Computed values

[MS-PBEl] inverse Heusler Mn₂CoGe (remark: doubtful): density of states within about 0.4 eV of the Fermi level = 0.459 states/eV per atom, spin polarisation near the Fermi level = 90.77 %, largest spin moment on one atom = 2.984 μB